Simulation summary

## tetragonal Au$_{2}$Ag [I4/mmm], on the lattice of Au2In
r²SCAN results
in-plane ρλ product: 11.21 10⁻¹⁶ Ω m²
c-axis resistivity–mean free path product: 10.32 10⁻¹⁶ Ω m²

## tetragonal ZrAgCd$_{2}$ [P4/mmm], on the lattice of ZrAgIn2
r²SCAN results
in-plane ρλ product: 10.50 10⁻¹⁶ Ω m²
c-axis resistivity–mean free path product: 9.357 10⁻¹⁶ Ω m²

## tetragonal MgRhCu$_{2}$ [I-4m2]
r²SCAN results
in-plane ρλ product: 11.46 10⁻¹⁶ Ω m²
c-axis resistivity–mean free path product: 9.376 10⁻¹⁶ Ω m²

## tetragonal Ca$_{2}$Ir$_{2}$GaSi [P4mm]
GGA-PBEsol results
in-plane ρλ product: 19.11 10⁻¹⁶ Ω m²
c-axis resistivity–mean free path product: 24.15 10⁻¹⁶ Ω m²
Poisson's ratio from the Hill-averaged bulk and shear moduli: 0.228
speed of sound (longitudinal, polycrystalline): 4.301 km/s
v$_{t}$ (polycrystal): 2.553 km/s
elastic-constant Debye temperature T$_{D}$: 310.4 K

## tetragonal ZrZnGa$_{2}$ [P4/mmm]
r²SCAN results
in-plane ρλ product: 14.40 10⁻¹⁶ Ω m²
c-axis resistivity–mean free path product: 14.04 10⁻¹⁶ Ω m²

## tetragonal PdAuCu [I4mm], on the lattice of PdAuAg
r²SCAN results
in-plane ρλ product: 8.635 10⁻¹⁶ Ω m²
c-axis resistivity–mean free path product: 11.41 10⁻¹⁶ Ω m²

## rhombohedral LaRhNiZn [R3m]
r²SCAN results
in-plane ρλ product: 10.32 10⁻¹⁶ Ω m²
c-axis resistivity–mean free path product: 21.78 10⁻¹⁶ Ω m²

## Au, -1.5% biaxial strain in the (111) plane
r2SCAN+rVV10 results
in-plane ρλ product: 8.346 10⁻¹⁶ Ω m²
c-axis resistivity–mean free path product: 8.564 10⁻¹⁶ Ω m²
average of the two in-plane principal stresses (tension taken as positive): -2.495 GPa

## hexagonal Nb$_{2}$P$_{3}$ [P-6m2]
GGA-PBEsol results
in-plane ρλ product: 21.48 10⁻¹⁶ Ω m²
Poisson's ratio from the Hill-averaged bulk and shear moduli: 0.273
speed of sound (longitudinal, polycrystalline): 6.885 km/s
v$_{t}$ (polycrystal): 3.845 km/s
elastic-constant Debye temperature T$_{D}$: 501.7 K

## Sr2Ir3Ge [R-3m]
GGA-PBEsol results
in-plane ρλ product: 16.04 10⁻¹⁶ Ω m²
c-axis resistivity–mean free path product: 16.70 10⁻¹⁶ Ω m²
Poisson's ratio from the Hill-averaged bulk and shear moduli: 0.338
speed of sound (longitudinal, polycrystalline): 4.098 km/s
v$_{t}$ (polycrystal): 2.026 km/s
elastic-constant Debye temperature T$_{D}$: 255.4 K

## BaZn2Sb [P4mm]
AM05 results
in-plane ρλ product: 22.82 10⁻¹⁶ Ω m²
c-axis resistivity–mean free path product: 24.70 10⁻¹⁶ Ω m²

## tetragonal Sc$_{2}$InAlC [P4/mmm]
GGA-PBEsol results
in-plane ρλ product: 50.51 10⁻¹⁶ Ω m²
c-axis resistivity–mean free path product: 50.92 10⁻¹⁶ Ω m²
Poisson's ratio from the Hill-averaged bulk and shear moduli: 0.195
speed of sound (longitudinal, polycrystalline): 6.790 km/s
v$_{t}$ (polycrystal): 4.179 km/s
elastic-constant Debye temperature T$_{D}$: 537.8 K

## Ag [Fm-3m], +1.6% uniaxial strain along [111], other dimensions held
v2-sregTM results
in-plane ρλ product: 8.616 10⁻¹⁶ Ω m²
c-axis resistivity–mean free path product: 8.728 10⁻¹⁶ Ω m²

## rhombohedral SrAgIn$_{2}$ [R3m]
r²SCAN results
in-plane ρλ product: 17.06 10⁻¹⁶ Ω m²
c-axis resistivity–mean free path product: 22.18 10⁻¹⁶ Ω m²

## Ta [Im-3m], +2% uniaxial strain along [001]
r²SCAN results
in-plane ρλ product: 4.279 10⁻¹⁶ Ω m²
c-axis resistivity–mean free path product: 4.546 10⁻¹⁶ Ω m²
total energy per atom referenced to zero strain: 2.274 meV/atom
σ$_{uniaxial}$ (tensile > 0): 2.437 GPa

## tetragonal RhPd [P4/mmm]
GGA-PBEsol results
in-plane ρλ product: 4.147 10⁻¹⁶ Ω m²
c-axis resistivity–mean free path product: 3.659 10⁻¹⁶ Ω m²